crystal; space group; functional; nearest neighbours (Zn–As) [Å]; nearest neighbours (Sr–As) [Å]; nearest neighbours (Sr–Zn) [Å]
strontium zinc arsenide Sr2ZnAs; Amm2; r2SCAN+rVV10; 2.76; 3.23; 3.24